DFT results

N12 predicts that Bi2Sb3GaTe9 in Cm, No. 8 (remark: doubtful: it includes the strain energy of another functional's geometry) has a formation energy of -0.1 eV per atom. r²SCAN predicts that the (11-20) face of YSc2Pd4Zn in R-3m, No. 166 (4.6 Å thin film) has an E_vac − E_F of 3.4 eV. r²SCAN gives the (100) face of CaPt2AlSi in P4/nmm, No. 129 (16.5 Å thin film) an average nearest-neighbour interatomic distance of 2.560 Å, a vertical distance between the film's topmost and bottommost nuclei of 14.72 Å and a minimum atomic pair distance r_min of 2.346 Å. optB88-vdW predicts that the (001) surface of RbTlAu2I4 in I222 (4.3 Å film) has a conduction band minimum below the vacuum level of 2.4 eV. LC-ωPBE predicts that a neutral manganese monovacancy (9-fold site) in Ca2Mn2O2SSe in P1, No. 1 (32-atom supercell) (remark: doubtful) has a calculated largest eigenvalue gap in the neighborhood of the Fermi level of 6.117 eV. GGA-PBEsol predicts that Ni3AgSn3 in Cm, No. 8 has an atomic volume of 17 Å³ per atom. GGA-PBEsol gives ordered Sc4Sn0.5Ge1.5N in Amm2, No. 38 an electronic density of states near the Fermi level (within about 0.4 eV) of 0.642 states/eV per atom and an excess enthalpy over a mechanical mixture of I4/mmm Sc4Sn2N and I4/mmm Sc4Ge2N of 11.21 meV per atom. LDA predicts that a sheet of TaMo3Se8 in Pm (1 layer) has an E_vac − E_F of 5.4 eV. LDA gives Rb2CdZn2O4 in C2/m, No. 12 a calculated largest eigenvalue gap in the neighborhood of the Fermi level of 1.053 eV and a calculated occupied-unoccupied gap of 1.053 eV. HSE12s predicts that the (110) face of Zr4CoAg in P4/mmm, No. 123 (4.5 Å thin film) (remark: doubtful: the cells may be in different spin or electronic states, so their differences needn't come from the stated change) has a net magnetic moment μ of 0.1 Bohr magnetons per atom. BEEF-vdW gives Mn2Fe in C2/m, No. 12 an electronic density of states near the Fermi level (within about 0.2 eV) of 1.177 states/eV per atom. GGA-PBEsol gives Mn2Ni2PdCu in I4/mmm a calculated E_g of 0.0 eV.